Within HSE06, an N vacancy with added 2 H near the interface of pseudomorphic Al0.25Ga0.75N on GaN(0001) (1.6 Å from the Al<sub>0.25</sub>Ga<sub>0.75</sub>N/Ga-face GaN(0001) interface (interface 1), on the GaN side) (remark: one site in one model; not checked against measurements) is found to have a binding energy (positive if bound) relative to 2 separate atoms of interstitial H 5.3 Å into the GaN (Fermi level at mid-gap of GaN) of 1.43 eV and a binding energy (positive if bound) relative to 2 separate atoms of interstitial H 5.3 Å into the GaN (Fermi level at the CBM of GaN) of 3.09 eV.
A Ga atom (bonded to 5 O; 3.54 Å from the defect) at an O vacancy (charge +2; the missing O was bonded to 2 Ga and 1 Zn; nearest metals Ga at 2.1 Å, Zn at 2.1 Å, Ga at 2.5 Å, Zn at 2.8 Å and Ga at 3.1 Å) in amorphous ternary oxide containing gallium and zinc in a mole ratio of 2 to 1 was studied in HSE06 on r2SCAN geometries (remark: such values missed their lab check; a learned potential made the glass; includes a lasting rearrangement of the glass), where its nuclear quadrupole coupling constant C_Q of ⁷¹Ga equals 32.8 MHz.
a substrate-free ZrO<sub>2</sub> film with a thickness of 6 cation layers, cut parallel to the (001) plane of the polar Pca21 crystal (polar axis along c, 1×2 supercell (53 Å²) with 2 OH⁻ adsorbed on the positive surface and 2 H⁺ on the negative surface, 2 Y substituting for Zr and 1 oxygen vacancy, dopants in the outermost cation layer of the negative polar surface) was studied in LDA on r2SCAN+rVV10 geometries (remark: the same calculation in r2SCAN+rVV10 missed its lab check; includes a lasting rearrangement of the host; the doped film is only metastable with the dopants in the middle; includes a rearrangement of a face with the dopants in the middle), where its segregation energy relative to the middle of the film (negative = favorable) equals -0.273 eV per Y.
Within r2SCAN+rVV10, Ga/Gd co-substituted wurtzite AlN with cation-site fractions of 4.17% Ga and 4.17% Gd (relaxed lattice parameters and positions (zero stress), one Al<sub>44</sub>Ga<sub>2</sub>Gd<sub>2</sub>N<sub>48</sub> SQS, no configurational averaging) is found to have a mean Z*<sub>⊥</sub>(N), perpendicular to c of -2.58 e and an average Born effective charge of N, ∥ c of -2.72 e.
Within ωB97M-V/C-PCM//B3LYP-D4, Sn–N bond cleavage in Sn(OH)<sub>3</sub>-NHSn(OH)<sub>3</sub> (a cluster model of an oxidized tin nitride surface) by HCl in aqueous solution (1 M pre-complexed etchant, +3 explicit H2O, new metal-ligand bond forms first) (remark: this method missed its lab check; includes the metal's uptake of water; the metal may hold too few waters; forms with a further bridge, which can be much lower, were left out) is found to have a relative Gibbs energy ΔG of the intermediate (bond uncleaved, incoming non-water group bound to the metal, 25 °C, separated reactants as zero) of -159.5 kJ mol⁻¹ and a free energy of the product complex with respect to the isolated reactants at 25 °C of -176.2 kJ mol⁻¹.
Within PBEsol ΔSCF on r2SCAN+rVV10 geometries, a surface Co atom (bonded to 9 Co, and to 2 C of the adsorbate; 0.1 Å above the adsorbate-free surface's top heavy atom; one of 2 alike) beside intact adsorbed Pt(MeCp)Me3 on bare Co(0001) (coverage 1.19 per nm²) (remark: its lab check passed, but had no case like this; its calibration, in a metal, may not carry over; at best metastable, as a reacted form is lower; about the mean of a spin-split line) is found to have a Co 2p3/2 core-level binding energy relative to E<sub>F</sub> (calibrated against one experimental peak) of 778.19 eV.
a Si dangling bond (backed by three C) near the interface of SiO2 on 4H-SiC(11-20) (0.8 Å into the 4H-SiC from interface 1, total charge 0, reaction: Si-H + H2O → Si-OH + H2) was studied in r2SCAN + harmonic transition-state theory (remark: one path at one site in one model; more than one step, with one saddle converged; the products have a lower arrangement; only H's modes are counted; no tunnelling; not checked against measurements), where its k<sub>r</sub>,H/k<sub>r</sub>,D at 125 °C equals 2.7 and its k<sub>r</sub>,H/k<sub>r</sub>,D at 400 °C equals 2.1.
nitrogen incorporated in place of oxygen in an amorphous Ga-Zn-O network (Ga-to-Zn ratio of 1 to 2) (O site with d(O–Ga) = 1.77 Å and d(O–Zn) = 1.90, 1.96 Å in the defect-free cell) was studied in HISS (remark: a learned potential made the glass; not checked against measurements, and a related check on crystals missed; one site in one model), where its ΔE for filling V_O with ½N<sub>2</sub> (q = 0 → -1, E<sub>F</sub> = E<sub>CBM</sub>, negative if favorable) equals 0.04 eV and its ΔE for filling V_O with ½N<sub>2</sub> (q = +2 → -1, E<sub>F</sub> = E<sub>CBM</sub>, negative if favorable) equals -2.33 eV.